Computed values

harmonic transition-state theory on r²SCAN+rVV10//rev-vdW-DF2 run on reaction Mo(N(CH3)2)* → Mo(CH3NCH2)* + H* on Si-terminated Mo5Si3(110) (remark: the same calculation in rev-vdW-DF2 missed its lab check on barriers; the barrier may be too low, as DFT didn't follow the whole path) finished: log10 of the forward rate constant in s⁻¹ (200 °C) = 4.8, log10 of the forward rate constant in s⁻¹ (300 °C) = 6.2, log10 of the forward rate constant in s⁻¹ (400 °C) = 7.2, log10 of the backward rate constant in s⁻¹ (300 °C, per site at unit coverages) = 7.9
PBEsol on r²SCAN+rVV10 geometries run on free-standing (111) slab of polar orthorhombic (Pca21) HfO2 with 8 cation layers, polarization along c, H2O adsorbed on both sides, 4 per side per 45 Å² surface cell (remark: the same calculation in r2SCAN+rVV10 missed its lab check; includes the effect of the field from its faces' net charge) finished: energy change from the bare film (per H2O taken up, negative if favorable) = -1.178 eV
rev-vdW-DF2 run on the reaction AlH(CH3)2F* → AlH(CH3)F* + CH3* on Al-terminated Al3Ta(110) (remark: this method puts whole depositions too far uphill) finished: reaction energy (each species adsorbed separately) = -0.14 eV
ωB97M(2)//PBE0-D3(BJ) run on the gas-phase reaction Si(NEt2)4 + NH3 → Si(NH2)(NEt2)3 + HNEt2 (remark: not checked against measurements) finished: reaction enthalpy at 298 K = 3.7 kJ/mol